r²SCAN+rVV10 run on tetragonal La2SrGeN [No. 123] finished: C11 = 154 GPa, C12 = 39.7 GPa, C13 = 29.4 GPa, C33 = 126 GPa, C44 = 37.2 GPa, C66 = 38.9 GPa
r²SCAN run on Ba3Sn4Ge2 [C2/m] finished: C46 = 7.5 GPa
r²SCAN+rVV10 run on monoclinic SnHgCu2TeSe3 [No. 8] finished: C44 = 27.2 GPa, C55 = 29.4 GPa, C66 = 12.6 GPa, C15 = -0.6 GPa, C25 = -0.3 GPa, C35 = -0.5 GPa
r²SCAN run on monoclinic TiMgLa2O6 [No. 12] finished: C11 = 292 GPa, C12 = 89.3 GPa, C13 = 106 GPa, C22 = 295 GPa, C23 = 94.4 GPa, C33 = 303 GPa
r²SCAN+rVV10 run on monoclinic MnZn2Te3 [No. 9] finished: C46 = -6.4 GPa
r²SCAN+U run on monoclinic CrCaF5 [No. 15] finished: C44 = 38.6 GPa, C55 = 64.1 GPa, C66 = 18.9 GPa, C15 = 61.6 GPa, C25 = -19.3 GPa, C35 = -27.3 GPa
r²SCAN run on triclinic Zn2B2O5 [No. 2] finished: C11 = 172 GPa, C12 = 106 GPa, C13 = 96.4 GPa, C22 = 217 GPa, C23 = 143 GPa, C33 = 270 GPa
r²SCAN run on Cu2HfS3 [P21/m] finished: C11 = 93.2 GPa, C12 = 37.0 GPa, C13 = 21.7 GPa, C22 = 130 GPa, C23 = 38.2 GPa, C33 = 124 GPa